{"formula": "rhombohedral PbSnTe2", "sg": "R-3m", "xc": "r2SCAN+rVV10", "theoretical Eg [eV]": 0.53}